First-principles data

A Ga atom (bonded to 4 O at 1.84 to 1.87 Å) in low-density a-InGaZnO4 (ρ = 5.53 g/cm³) (defect-free, quenched sample 8) was studied in LAK on r2SCAN geometries (remark: such values missed their lab check; a learned potential made the glass), where its ⁷¹Ga QCC (C_Q) equals 11.3 MHz.